First-principles data

With r2SCAN, we obtain for K₃As₅O₉ [P31m] a heat of formation of -1.52 eV per atom.
With r2SCAN, we obtain for K2Na2O(O2) [P-6m2] a heat of formation of -1.18 eV per atom.
Calculations on Y₂SeBr₃ [Imm2] with rev-vdW-DF2 yield a heat of formation of -1.77 eV per atom.
With r2SCAN, we obtain for Co₂Ge₃S₈ [I4̄] a heat of formation of -0.41 eV per atom.
With HSE06, we obtain for Li₂Ba₂TeO₆ [R3̄m] a heat of formation of -2.12 eV per atom.
With r2SCAN+rVV10, we obtain for Ca₂ThI₆ [P3m1] a heat of formation of -1.61 eV per atom.
Calculations on Pa₂IrSb₄ [P4̄m2] with PBE yield a heat of formation of -0.60 eV per atom.
Calculations on MnNi₃Be₂ [Cmmm] with r2SCAN yield a heat of formation of -0.29 eV per atom.
With r2SCAN+D4, we obtain for YAlCO [P63mc] a heat of formation of -1.87 eV per atom.
Measurements on Nb5Si3 (I4/mcm) find a formation enthalpy of -485.3 kJ/mol (298 K). With r2SCAN, we obtain for Nb₅Si₃ [I4/mcm] a heat of formation of -0.74 eV per atom.
Calculations on Si [P2/m] with r2SCAN yield a heat of formation of 0.14 eV per atom.
With r2SCAN, we obtain for KUN2 [R-3m] a heat of formation of -1.24 eV per atom.
Calculations on K₂LiBi [P6₃/mmc] with PBE yield a heat of formation of -0.41 eV per atom.
With PBE, we obtain for Rb₄Li₂Gd₃H₁₁ [I4mm] a heat of formation of -0.38 eV per atom.
With PBE, we obtain for LaRu₂Al₂B [P4/mmm] a heat of formation of -0.62 eV per atom.
With r2SCAN, we obtain for Rb₂ZrBr₆ [Fm3̄m] a heat of formation of -1.87 eV per atom.
With HSE06, we obtain for CaPoF6 [Pmn21] a heat of formation of -2.93 eV per atom.
With r2SCAN+U, we obtain for NaFeCrO₄ [Pc] a heat of formation of -1.87 eV per atom.
Calculations on KAgNi₂F₆ [Pmc2₁] with r2SCAN+U yield a heat of formation of -2.26 eV per atom.
Calculations on Fe₂H [P4̄m2] with r2SCAN yield a heat of formation of 0.06 eV per atom.
Calculations on CaHfAu₂Ge₂ [P4̄m2] with PBE yield a heat of formation of -0.49 eV per atom.
Calculations on MgMn₆In₄Ge₂ [Amm2] with r2SCAN yield a heat of formation of -0.08 eV per atom.
When CrS (phase not stated) is measured, the formation enthalpy is -155.7 kJ/mol (298 K). Calculations on CrS [P4₂/mmc] with PBE yield a heat of formation of -0.39 eV per atom.
With HSEsol, we obtain for RaBaTe₂ [P4/mmm] a heat of formation of -1.84 eV per atom.